First-principles data

a Si dangling bond (backed by two Si and one Ge) near the interface of SiO2 on Si0.5Ge0.5(001) strained to Si (0.8 Å into the Si0.5Ge0.5 from interface 2, total charge 0, reaction: Si-H + H′2 → Si-H′ + HH′) was studied in RPBE + transition-state theory with a kT/h prefactor (remark: one path at one site in one model; the same calculation in HSE06 missed its lab check), where its log10 of the zero-point-corrected forward rate per second (at 125 °C) equals -15.2, its log10 of the zero-point-corrected forward rate per second (at 400 °C) equals -3.5, its log10 of the zero-point-corrected reverse rate per second (at 125 °C) equals -9.9 and its log10 of the zero-point-corrected reverse rate per second (at 400 °C) equals -0.4.
Within HISS + transition-state theory with a kT/h prefactor, a near-interface Si dangling bond backbonded to 2 Si + 1 O, SiO₂ on Si(001), model 3 (0.7 Å into the Si from interface 2, total charge 0, reaction: Si-H + H′2 → Si-H′ + HH′) (remark: one path at one site in one model; the same calculation in HSE06 missed its lab check) is found to have a log10 of the zero-point-corrected forward rate per second (at 125 °C) of -7.1 and a log10 of the zero-point-corrected forward rate per second (at 400 °C) of 1.3.
Within r2SCAN + transition-state theory with a kT/h prefactor, an O vacancy near the interface of SiO₂ on both polar faces of 4H-SiC (3.5 Å into the amorphous SiO2 from interface 1, the Si face, (0001), of 4H-SiC against SiO2, total charge 0, reaction: Si-Si + NH3 → Si-NH2 + H-Si) (remark: one path at one site in one model; the bonds that change differ from those named; more than one step, with one saddle converged; not checked against measurements) is found to have a log10 of the zero-point-corrected forward rate per second (at 125 °C) of -34.7, a log10 of the zero-point-corrected forward rate per second (at 400 °C) of -15.0, a log10 of the zero-point-corrected reverse rate per second (at 125 °C) of -41.3 and a log10 of the zero-point-corrected reverse rate per second (at 400 °C) of -18.9.